## cubic ZnCuLiMg (F-43m)
HISS results
remark: without LO-TO splitting
highest phonon wavenumber at q = 0 (without LO–TO splitting): 351 cm-1